Computed values

PBEsol on HSE06 geometries predicts that a Si vacancy (charge +1; spin moment 1 μB; 2.2 Å into the 4H-SiC from the interface; nearest its centre are C at 0.5 Å, C at 1.6 Å and C at 1.7 Å) in a stack of SiO2 on 4H-SiC(11-20) (remark: atoms' shifts narrowly missed their lab check; one small model of the interface; includes a wider rearrangement of the stack; atoms move off their sites) has an initial-state shift in the 1s binding energy of one carbon atom caused by the defect centered 0.5 Å away of 2.87 eV, an initial-state shift in the 1s binding energy of one carbon atom caused by the defect centered 1.6 Å away of 1.08 eV, an initial-state shift in the 1s binding energy of one carbon atom caused by the defect centered 1.7 Å away of 1.21 eV, an initial-state shift in the 1s binding energy of one carbon atom caused by the defect centered 1.8 Å away of 1.15 eV, an initial-state shift in the 1s binding energy of one oxygen atom caused by the defect centered 2.3 Å away of 2.25 eV and an initial-state shift in the 2p binding energy of one silicon atom caused by the defect centered 2.8 Å away of 0.72 eV.